amorphous In-Ga-Zn oxide (In:Ga:Zn = 2:3:1), Ga atom (bonded to 4 O; 3.69 Å from the defect) at interstitial H (charge -1; as a hydroxyl; nearest metals Ga at 2.3 Å, In at 2.7 Å, In at 2.8 Å, In at 3.1 Å and Ga at 3.2 Å)
functional: LAK on r²SCAN geometries
remark: such values missed their lab check; a learned potential made the glass; it may ionize in a larger cell; metals trap two of the electrons, and in HSE06 such forms are almost never as stable as charge +1
C_Q(⁷¹Ga): 15.7 MHz

a-InGaO (In:Ga = 1:5), Ga atom (bonded to 4 O at 1.82 to 1.88 Å) (the lower in coupling of 2 such), defect-free, quenched sample 5
functional: HSE06 on r²SCAN geometries
remark: such values missed their lab check; a learned potential made the glass
C_Q(⁷¹Ga): 14.9 MHz